Computed values

With DFT (LDA), we obtain for TiNi3 in I4/mmm an average DOS within approximately ±0.2 eV of the Fermi level of 0.784 states/eV per atom and a mean carrier speed at the Fermi energy of 2.192 10⁵ m/s.
Calculations on IrPtCuAl₆ in P4mm with MACE-MPA-0 (machine-learned potential) yield a VRH shear modulus G of 50.74 GPa, a Hill Young's modulus E_H of 134.1 GPa, a single-crystal elastic constant C11 of 225.8 GPa, a single-crystal elastic constant C12 of 45.85 GPa, a single-crystal elastic constant C13 of 84.36 GPa and a single-crystal elastic constant C33 of 258.6 GPa.
Calculations on Rb₂AgBr₇ in I4/mmm with DFT (LDA) yield an E_f of -1.16 eV per atom.
With DFT-PBEsol, we obtain for Cd3SeTe2 in I-4m2 a mass density of 5.782 g/cm^3, a mean NN distance of 2.734 Å, a lattice parameter along the a axis of 4.507 Å, a c-axis lattice parameter of 18.98 Å and a mean distance d_avg of the 4 nearest atoms from the Cd site of 2.755 Å.